We ran DFT (LDA) on InCr4 (I4/m) and found that its lowest optical phonon at the zone centre (negative if imaginary) is 165.0 cm⁻¹.